| Compound | Symmetry | Case | Functional | Remark | Result |
|---|---|---|---|---|---|
| LaNi5P3 | Cmcm | r2SCAN structure, axes a < c < b | r²SCAN + Boltzmann transport with a constant relaxation time | this method missed its lab check on Hall coefficients for a constant mean free path | low-field Hall coefficient R_0 for H ∥ a at T = 295 K 3.69 ×10⁻¹⁰ m³/C; initial slope dρ_H/dB of the ordinary Hall resistivity for B ∥ b at 295 K (negative if electron-like) 0.000 ×10⁻¹⁰ m³/C; ordinary Hall resistivity per unit field ρ_H/B at 295 K for weak B along c (negative for electron-like conduction) 3.01 ×10⁻¹⁰ m³/C; orientationally averaged weak-field ordinary Hall coefficient at 295 K 2.23 ×10⁻¹⁰ m³/C |
| ZrO2:(La,Ta) in the polar Pca2₁ phase, on 6.25% and 6.25% of cation sites respectively | - | (001) film at -2% biaxial strain, one quasi-random Zr28La2Ta2O64 cell, single domain, axis 1 the long one and 3 along the polarization as counted from fluorite | PBEsol | not checked against measurements | e33 -1.14 C m⁻²; e31 -0.82 C m⁻²; e32 -1.65 C m⁻²; e15 -0.02 C m⁻²; e24 1.03 C m⁻² |
| a-InGaZnO4 model prepared by cooling at 270 K/ps | - | O atom (bonded to 2 Ga and 1 Zn; 2.63 Å from the defect) at interstitial H (charge +1; as a hydroxyl; nearest metals Ga at 2.3 Å, Zn at 2.5 Å, Zn at 2.6 Å, Ga at 2.6 Å and Zn at 2.8 Å) | r2SCAN | not checked against measurements; a learned potential made the glass; includes a lasting rearrangement of the glass; without the cell's charged background, about 0.2 eV higher per unit of positive charge; with the core hole its sign may differ | initial-state contribution to the O 1s binding energy shift from the average over O atoms in the defect-free film 0.14 eV; change in the atom's initial-state O 1s binding energy on introducing the defect 0.21 eV |
| hexagonal wurtzite AlN(0001) slab between the O-terminated (101) surfaces of two IrO2 electrodes shorted together | - | 8 cation planes thick, rutile IrO2 strained to fit the film, single domain, polarized from bottom to top, with one N moved from the film's outermost layer into the electrode at the top interface, one per 50 Å², neutral cell | r²SCAN+rVV10 | not checked against measurements; an electrode reconstructed; the vacancy moved or changed its form; the defect is spread over several sites | distance between the vacant site and its nearest O neighbour in the relaxed structure 0.51 Å; distance between the vacant site and its nearest N neighbour in the relaxed structure 2.98 Å; distance between the vacant site and its nearest Al neighbour in the relaxed structure 1.91 Å; distance from the moved N to the nearest O (after relaxation) 2.41 Å; distance from the moved N to the nearest Ir (after relaxation) 1.84 Å |
| gaseous Mo(CO)2(NO) | - | name: dicarbonyl(nitrosyl)molybdenum | PBE0-D3(BJ)//ωB97X-D3(BJ) | not checked against measurements | IP_ad 6.79 eV |
| amorphous ternary oxide containing gallium and zinc in a mole ratio of 1 to 5 | - | Zn atom (bonded to 4 O; 3.92 Å from the defect) at an O vacancy (charge +2; the missing O was bonded to 4 Zn; nearest metals Zn at 2.1 Å, Zn at 2.3 Å, Zn at 2.3 Å, Zn at 2.4 Å and Zn at 2.9 Å) | HSE06 on r²SCAN geometries | such values missed their lab check; a learned potential made the glass; the sign means little, as η is near 1 | zinc-67 quadrupolar coupling C_Q 15.3 MHz |
| Si(111), with one H on each top Si atom | - | etch step (*Si)SiF3 + HF(g) → *SiH + SiF4(g) (HF breaking the last Si-Si back bond), 1.15 nm² cell | r²SCAN+rVV10 | this method missed its lab check on barriers | energy barrier from the adsorbed state 1.41 eV; E_TS − E_separated reactants 1.18 eV; barrier for the reverse step, starting from the adsorbed products 2.55 eV |
| Cu2O(100) with 5.6 bridging OH per nm² (a model of copper's native oxide) | - | reaction O-H* + HfCp(OMe)3 → O-Hf(C5H5)(OMe)2* + MeOH (HfCp(OMe)3 = (cyclopentadienyl)trimethoxohafnium), 1.43 nm² cell, gas at 10 Pa | transition-state theory on r²SCAN+rVV10 | this method missed its lab check on sticking probabilities | log10(net TOF / s⁻¹) at 150 °C, without competing reactions 4.1; log10(net TOF / s⁻¹) at 250 °C, without competing reactions 4.1; log10(net TOF / s⁻¹) at 350 °C, without competing reactions 4.0; log10(net TOF / s⁻¹) at 450 °C, without competing reactions 3.5 |
| Al-terminated RuAl(100) slab with Sb substituted at one Al site 2.8 Å below the surface | - | - | BEEF-vdW on rescaled rev-vdW-DF2 geometries | the same calculation in rev-vdW-DF2 missed its lab check on pure metals | substitutional incorporation energy (Sb source: gaseous SbH3 minus 3/2 H2, Al sink: crystalline Al) -0.04 eV; energy change on moving the impurity to this site from an equivalent site 5.8 Å below the surface 0.23 eV |
| an As dangling bond (backed by one Al, one Ga and one In) with added Cl near the interface of Al2O3 on As-terminated In0.5Ga0.5As(001) | - | 0.8 Å into the In0.5Ga0.5As from interface 2, the lower As-terminated (001) face of In0.5Ga0.5As against Al2O3 | HISS | one site in one model; the site was built around H, so may be tight; a lower structure may be missing; the passivant doesn't stay bonded at the defect; includes a wider rearrangement of the stack; the defect moves or rebonds away from this site; not checked against measurements | Cl removal energy referenced to the free atom at E_F = E_v + E_g of In0.5Ga0.5As (positive if bound) 3.24 eV |
| uncovered (110) face of tungsten | - | C atom (bonded to H and 2 C, and to 2 W of the surface; C-C 1.44 to 1.45 Å, C-surface W 2.56 to 2.57 Å) of intact adsorbed PhSH, coverage 0.88 per nm² | RPBE ΔSCF on r²SCAN+rVV10 geometries | not checked against measurements; at best metastable, as a reacted form is lower | core-level C 1s binding-energy shift (relative to C bonded to H and 2 C in gaseous PhSH, 1.39 and 1.39 Å from its heavy neighbours, after adding the adsorbate-free surface's work function) -0.87 eV |
| β-PbF2(111) slab | - | reaction Pb* + 2 F* + Al(CH3)3(g) → Pb vacancy + PbF(CH3)(g) + AlF(CH3)2(g) at a top Pb atom (originally bonded to 7 F), 1.35 nm² cell | rev-vdW-DF2//r²SCAN+rVV10 | r2SCAN+rVV10 missed its lab check on which materials etch; the vacancy's form may be peculiar to r2SCAN+rVV10 | overall reaction energy per removed atom 2.79 eV |
| clean (-111)-oriented monoclinic HfO2 surface | - | N atom (in C2H6N; bonded to 2 C, and to Hf of the surface) of the adsorbed product of the step Hf(NMe2)4 → Hf(NMe2)3* + NMe2*, coverage 0.76 per nm² | r²SCAN on r²SCAN+rVV10 geometries | the product may have lower forms | ground-state Bader charge of N -1.28 e; final-state Bader charge of N, including the core-hole charge -1.20 e; number of electrons gained by the adsorbate on core-hole formation from Bader analysis, which overestimates the charge transfer 0.29 |
| amorphous Al2O3 with 7.2 OH per nm² | - | Si atom (in C3H7Cl2Si; bonded to C and 2 Cl, and to O of the surface) of reacted Si(nPr)Cl3 (split into C3H7Cl2Si (on O) and Cl (with no bond to the surface)), coverage 0.90 per nm² | PBEsol ΔSCF on r²SCAN+rVV10 geometries | its lab check passed, but had no case like this; one small patch, and a learned potential made the glass; the surface is metastable, as it has a lower form; other products may be lower | Si 2p3/2 binding energy (referenced to the vacuum level of the adsorbate-free surface, calibrated to one measured line) 107.82 eV |
| the reaction Ru(C2H5)Cp(CO)2* → Ru(cyclo[CCHCHCHCH])(C2H5)(CO)2* + H* on Ru(0001) precovered with 7.5 H per nm² | - | 1.59 nm² cell | rev-vdW-DF2 | - | TS C···H distance (bond cleavage) 1.48 Å; imaginary frequency of the transition state (magnitude, rigid slab) 830 cm⁻¹; net atomic Bader charges summed over the adsorbate in the transition state -1.00 e; ZPE correction to E_a,fwd -0.18 eV |
| film of SiO2 on (001) Si0.75Ge0.25 fully strained to Si | - | Si atom (bonded to 3 O at 1.62 to 1.65 Å and 1 Si at 2.51 Å; 1.3 Å from the defect's centre; 5.3 Å into the amorphous SiO2 from the interface) at an O vacancy (charge 0; 4.5 Å into the amorphous SiO2 from the interface) in a stack | HSE06 ΔSCF | atoms' shifts narrowly missed their lab check; one small model of the interface; the alloy is an ordered stand-in; the frozen core made Si's shifts 12% too large in test molecules | Si 2p chemical shift relative to the same atom in the absence of the defect -0.59 eV |
| polar Pca2₁ phase of HfO2 with 9.38 cat.% Pb and compensating vacancies on 4.69% of O sites | - | stress-free, one quasi-random Hf29Pb3O61 cell, single domain, axis 1 the long one and 3 along the polarization as counted from fluorite | HSE06 | not checked against measurements | elastic constant C11 268 GPa; elastic constant C22 312 GPa; elastic constant C33 324 GPa; elastic constant C23 94 GPa; elastic constant C13 67 GPa; elastic constant C12 92 GPa |
| the gas-phase dissociative electron attachment e⁻ + InMeEt → InMe + C2H5⁻ | - | - | ωB97M-V//ωB97X-D3(BJ) | not checked against measurements | 0 K thermochemical limit for the reaction 1.13 eV |
| HNO3 adsorbed on bare Cu(111) | - | coverage 1.14 per nm², reacted: split into NO2 (on Cu) and OH (on Cu), 1 N-O bond opened | r²SCAN+rVV10 | this method missed its lab check; other products may be lower | reactive adsorption energy from the gas (negative if exothermic) -2.71 eV |
| the aqueous reaction SiF3(NHSiH3) + NH3 → SiH3(NH2) + SiF3(NH2) | - | undissociated molecules at 1 mol/L in pure water, no explicit solvent | ωB97M-V/C-PCM//B3LYP-D4 | checked against only a few measurements | reaction Gibbs energy Δ_rG at 25 °C 1.6 kJ/mol |
| tmeda adsorbed on Co/Si-terminated CoSi(100) precovered with 15.4 Si per nm² | - | 1.56 nm² cell, tmeda: tetramethylethylenediamine | optB88-vdW//rev-vdW-DF2 | the same calculation in rev-vdW-DF2 missed its lab check on clean surfaces; the surface itself rearranges; an adsorbed state may be short-lived; the layer is metastable | binding energy to the surface (negative if bound) -1.49 eV |
| reaction WF3Cl(g) + e⁻ → WF3⁺(g) + Cl(g) + 2e⁻ | - | - | ωB97M-V//ωB97X-D3(BJ) | not checked against measurements; a ground state's spin is unsure; spin-contaminated | 0 K thermochemical limit for the reaction 12.27 eV |
| the aqueous oxidation of the Ga-As bond of Ga(OH)2(H2O)-AsH2 (a cluster model of GaAs) by H2O2 | - | 1 further explicit water, etchant at 1 mol/L, multistep oxidation | LC-ωPBE-D3(BJ)/SMD//B3LYP-D4 | this method missed its lab check; includes the metal's uptake of water; the metal may hold too few waters | ΔG_RC relative to isolated reactants (T = 25 °C) 9.0 kJ/mol; Gibbs energy of the first transition state relative to the separated reactants (As-O forms, O-O breaks and 2 H transfers, 25 °C) 133.9 kJ/mol; Gibbs energy of the intermediate relative to the separated reactants (with the bond whole and no new group other than water on the metal after the oxidant has split, 25 °C) -286.7 kJ/mol; Gibbs free energy change from the separated reactants to the product complex at 25 °C -309.8 kJ/mol |
| SiH2 adsorbed on silanol-terminated α-cristobalite SiO2(101), 4.9 single (non-geminal) silanols per nm² | - | coverage 0.61 per nm², reacted: SiOH3 (with OH from the surface, on Si) | r²SCAN+rVV10 | this method missed its lab check; other products may be lower | reactive adsorption energy from the gas (negative if exothermic) -2.58 eV |
| atomic N adsorbed on chlorinated rutile TiO2(110), with 2.6 terminal Cl and 2.6 bridging Cl per nm² | - | coverage 0.87 per nm², reacted: NCl (with Cl from the surface, on Ti) | rev-vdW-DF2//r²SCAN+rVV10 | not checked against measurements; depends on the slab's thickness; other products may be lower | reactive adsorption energy from the gas (negative if exothermic) -2.23 eV |
| gas-phase ion-pair formation e⁻ + Al(OMe)2 → Al(OMe)⁺ + OCH3⁻ + e⁻ | - | - | r²SCAN-D4//ωB97X-D3(BJ) | not checked against measurements | 0 K thermochemical limit for the reaction 9.90 eV |
| gaseous GeH2F2 | - | name: difluorogermane | PBE0-D3(BJ)//ωB97X-D3(BJ) | not checked against measurements | IP_ad 11.97 eV; adiabatic EA 0.21 eV; vertical electron detachment energy of the anion 2.50 eV |
| non-crystalline In–Ga–Zn oxide with [In]:[Ga]:[Zn] = 3:1:1 | - | O atom (neighbours Ga at 1.83 Å (which has 4 O), Zn at 1.86 Å (4 O), In at 2.04 Å (5 O); 3.11 Å from the defect) at an O vacancy (charge 0; the missing O was bonded to 1 In and 3 Zn; nearest metals In at 1.2 Å, Zn at 2.0 Å, Zn at 2.4 Å, Zn at 2.8 Å and Zn at 3.3 Å), 1 eV broadening, energy scale calibrated to ZnO's measured peak | r²SCAN with half a core hole | such values missed their lab check; a learned potential made the glass | oxygen K-edge XAS onset (0.25 Mb cross-section threshold) 532.26 eV; absorption-weighted mean photon energy ⟨E⟩ at the O K edge from 528 to 548 eV 539.07 eV; photon energy at the only peak of the oxygen K-edge X-ray absorption spectrum 536.5 eV |
| gas-phase reaction of Au(OH) with a free electron to produce Au and the OH⁻ anion | - | - | B2GP-PLYP-D3(BJ)//ωB97X-D3(BJ) | not checked against measurements | 0 K thermochemical limit for the reaction 0.57 eV |
| isolated slab with 8 metal-atom layers built from bulk ferroelectric Pca21 ZrO2 in the (011) orientation | - | polar axis c, with 3 HF taken up on each face per 38 Å² cell | r²SCAN+rVV10 | not checked against measurements | vertical distance from cation layer 7 to cation layer 8, counted from the surface with positive bound charge 1.752 Å |
| O interstitial in a metal–insulator–metal stack of amorphous HfO2 with Ru(0001) electrodes | - | 1.5 Å from the electrode's outer plane at interface 2, 10.5×10¹³ per cm² | r2SCAN | one site in one model | defect-to-electrode electron transfer (Bader charge analysis) -0.98; d(O–Ru), shortest bond of the O atom 2.06 Å; net atomic charge of O from Bader analysis -1.23 e |
| Si0.5Ge0.5(100)-(2×1):H (1 H per dimer atom) | - | butanethiol adsorbed, 1.22 nm² cell | transition-state theory on optB88-vdW//r²SCAN+rVV10 | not checked against measurements; one random arrangement of the alloy | 150 °C rate constant for desorption as the intact molecule, as log10(k/s⁻¹) 11.8; 250 °C rate constant for desorption as the intact molecule, as log10(k/s⁻¹) 12.7 |